First-principles data

ordered Ta0.5Nb0.5Se4 (space group No. 89), -2.25% equibiaxial strain in (001) by GGA-PBE -> volume 22.3 Å³/atom